Simulation summary

## ScHfAs2 [#166]
DFT-r2SCAN results
reflectance at 450 nm: 41 %
reflectance at 550 nm: 36 %
reflectance at 633 nm: 34 %
reflectance at 650 nm: 33 %

## NiAs-type zirconium monotelluride
DFT-r2SCAN results
reflectance at 450 nm: 47 %
reflectance at 550 nm: 50 %
reflectance at 633 nm: 51 %
reflectance at 650 nm: 52 %

## La8IrCu2 [#12]
DFT-r2SCAN results
reflectance at 450 nm: 54 %
reflectance at 550 nm: 64 %
reflectance at 633 nm: 65 %
reflectance at 650 nm: 65 %

## Ti5In2Si2 [#64]
DFT-r2SCAN results
reflectance at 450 nm: 48 %
reflectance at 550 nm: 51 %
reflectance at 633 nm: 52 %
reflectance at 650 nm: 52 %

## dysprosium [#229]
DFT-r2SCAN results
reflectance at 450 nm: 49 %
reflectance at 550 nm: 46 %
reflectance at 633 nm: 44 %
reflectance at 650 nm: 44 %

## Hf9InSn2 [P4/mmm]
DFT-r2SCAN results
reflectance at 450 nm: 50 %
reflectance at 550 nm: 50 %
reflectance at 633 nm: 62 %
reflectance at 650 nm: 63 %

## MoCr4Ga [#216]
DFT-r2SCAN results
reflectance at 450 nm: 62 %
reflectance at 550 nm: 64 %
reflectance at 633 nm: 60 %
reflectance at 650 nm: 62 %

## La2MgCu3Ge4 [#115]
DFT-r2SCAN results
reflectance at 450 nm: 51 %
reflectance at 550 nm: 51 %
reflectance at 633 nm: 52 %
reflectance at 650 nm: 53 %

## MgPt9Ga2 [#123]
DFT-r2SCAN results
reflectance at 450 nm: 65 %
reflectance at 550 nm: 63 %
reflectance at 633 nm: 58 %
reflectance at 650 nm: 56 %

## TiRhP [#62]
DFT-r2SCAN results
reflectance at 450 nm: 53 %
reflectance at 550 nm: 53 %
reflectance at 633 nm: 53 %
reflectance at 650 nm: 54 %

## LaAu2AlSi [#129]
DFT-r2SCAN results
reflectance at 450 nm: 49 %
reflectance at 550 nm: 48 %
reflectance at 633 nm: 47 %
reflectance at 650 nm: 47 %

## SnAs2Po4 [R-3m]
r2SCAN+rVV10 results
reflectance at 450 nm: 87 %
reflectance at 550 nm: 87 %
reflectance at 633 nm: 86 %
reflectance at 650 nm: 86 %

## ordered Mg0.5Zn2.5Ag2 [#123]
DFT-r2SCAN results
reflectance at 450 nm: 71 %
reflectance at 550 nm: 72 %
reflectance at 633 nm: 75 %
reflectance at 650 nm: 75 %

## CaRuPtGe2 [#119]
DFT-r2SCAN results
reflectance at 450 nm: 40 %
reflectance at 550 nm: 43 %
reflectance at 633 nm: 49 %
reflectance at 650 nm: 49 %

## ordered YMg0.5Zn3.5 [#115]
DFT-r2SCAN results
reflectance at 450 nm: 47 %
reflectance at 550 nm: 52 %
reflectance at 633 nm: 58 %
reflectance at 650 nm: 59 %

## Co4Ni4Rh [#139]
DFT-r2SCAN results
reflectance at 450 nm: 66 %
reflectance at 550 nm: 64 %
reflectance at 633 nm: 64 %
reflectance at 650 nm: 65 %

## Sc4RhCu2In [#166]
DFT-r2SCAN results
reflectance at 450 nm: 39 %
reflectance at 550 nm: 43 %
reflectance at 633 nm: 45 %
reflectance at 650 nm: 45 %

## Sc5GeBi4 [#87]
r2SCAN+rVV10 results
reflectance at 450 nm: 46 %
reflectance at 550 nm: 43 %
reflectance at 633 nm: 42 %
reflectance at 650 nm: 42 %

## NaSiP [#63]
DFT-r2SCAN results
reflectance at 450 nm: 29 %
reflectance at 550 nm: 25 %
reflectance at 633 nm: 24 %
reflectance at 650 nm: 23 %

## Ba3Cd2Sb4 [#12]
r2SCAN+rVV10 results
reflectance at 450 nm: 43 %
reflectance at 550 nm: 44 %
reflectance at 633 nm: 41 %
reflectance at 650 nm: 40 %

## Ti2NiRh5 [#55]
DFT-r2SCAN results
reflectance at 450 nm: 72 %
reflectance at 550 nm: 63 %
reflectance at 633 nm: 65 %
reflectance at 650 nm: 65 %

## CrB-type nickel monoboride
DFT-r2SCAN results
reflectance at 450 nm: 51 %
reflectance at 550 nm: 52 %
reflectance at 633 nm: 50 %
reflectance at 650 nm: 49 %

## MgAg7Ga2Sn2 [Cmmm]
DFT-r2SCAN results
reflectance at 450 nm: 72 %
reflectance at 550 nm: 72 %
reflectance at 633 nm: 73 %
reflectance at 650 nm: 74 %

## Ca2Ag2Al [#71]
DFT-r2SCAN results
reflectance at 450 nm: 68 %
reflectance at 550 nm: 74 %
reflectance at 633 nm: 74 %
reflectance at 650 nm: 74 %

## Sr2CuAu3Zn4 [#115]
DFT-r2SCAN results
reflectance at 450 nm: 71 %
reflectance at 550 nm: 71 %
reflectance at 633 nm: 72 %
reflectance at 650 nm: 73 %

## CaCu2In9 [#141]
DFT-r2SCAN results
reflectance at 450 nm: 79 %
reflectance at 550 nm: 80 %
reflectance at 633 nm: 80 %
reflectance at 650 nm: 80 %

## Y4Cu3Bi8 [#115]
r2SCAN+rVV10 results
reflectance at 450 nm: 54 %
reflectance at 550 nm: 50 %
reflectance at 633 nm: 51 %
reflectance at 650 nm: 51 %

## Ni2Sn3 [#194]
DFT-r2SCAN results
reflectance at 450 nm: 60 %
reflectance at 550 nm: 64 %
reflectance at 633 nm: 61 %
reflectance at 650 nm: 60 %

## La2SeS [R-3m]
r2SCAN+rVV10 results
reflectance at 450 nm: 18 %
reflectance at 550 nm: 20 %
reflectance at 633 nm: 57 %
reflectance at 650 nm: 62 %

## WPt6In [P4/mmm]
DFT-r2SCAN results
reflectance at 450 nm: 66 %
reflectance at 550 nm: 61 %
reflectance at 633 nm: 61 %
reflectance at 650 nm: 60 %

## YAu8In2 [#12]
DFT-r2SCAN results
reflectance at 450 nm: 59 %
reflectance at 550 nm: 65 %
reflectance at 633 nm: 65 %
reflectance at 650 nm: 64 %

## ordered Ba0.25Sr0.75Cu [#156]
r2SCAN+rVV10 results
reflectance at 450 nm: 43 %
reflectance at 550 nm: 61 %
reflectance at 633 nm: 69 %
reflectance at 650 nm: 70 %